{"compound": "bare α-Al2O3(0001)", "system": "C atom (bonded to 2 H, O and C) of intact adsorbed EtOH, coverage 0.73 per nm²", "method": "r2SCAN on r2SCAN+rVV10 geometries", "atoms-in-molecules (AIM) charge on C in the ground state [e]": 0.39, "QTAIM charge of C in the presence of the core hole, including the hole's charge [e]": -0.61, "Bader electrons gained by the adsorbate upon core-hole creation (overestimates the charge transfer)": 0.11}
{"compound": "hydroxylated monoclinic HfO₂(1̄11) surface (2.3 terminal OH/nm², 2.3 bridging OH/nm²)", "system": "C atom (in C7H9Ru; bonded to 3 H and C) of the adsorbed product of the step O-H* + Ru(EtCp)(dmpd) → O-Ru(EtCp)* + Hdmpd (dmpd = 2,4-dimethylpentadienyl), at a coverage of 0.76/nm²", "method": "r2SCAN on r2SCAN+rVV10 geometries", "remark": "the product may have lower forms", "atoms-in-molecules (AIM) charge on C in the ground state [e]": 0.00, "QTAIM charge of C in the presence of the core hole, including the hole's charge [e]": -1.13, "Bader electrons gained by the adsorbate upon core-hole creation (overestimates the charge transfer)": 0.11}
{"compound": "amorphous SiO₂ surface at a coverage of 4.1 OH per nm²", "system": "C atom (in a molecule with no bond to the surface; bonded to H, 2 C and Ru; one of 4 alike) of intact adsorbed tricarbonyl(1,3-cyclohexadiene)ruthenium, at a coverage of 0.69/nm²", "method": "r2SCAN on r2SCAN+rVV10 geometries", "remark": "one small patch, and a learned potential made the glass; the surface is metastable, as it has a lower form", "atoms-in-molecules (AIM) charge on C in the ground state [e]": -0.17, "QTAIM charge of C in the presence of the core hole, including the hole's charge [e]": -1.17, "Bader electrons gained by the adsorbate upon core-hole creation (overestimates the charge transfer)": 0.05, "highest minus lowest initial-state C 1s core-level shift (CLS) among like atoms [eV]": 0.43}
{"compound": "clean TiN(100)", "system": "C atom (bonded to 2 H, C and Ru; one of 2 alike) of intact adsorbed tricarbonyl(2,3-dimethylbutadiene)ruthenium, at a coverage of 0.86/nm²", "method": "r2SCAN on r2SCAN+rVV10 geometries", "remark": "the hole is probably overscreened in this small cell; a charge-transfer final state, so the main line may lie higher", "QTAIM charge of C in the presence of the core hole, including the hole's charge [e]": -1.21, "Bader electrons gained by the adsorbate upon core-hole creation (overestimates the charge transfer)": 0.80}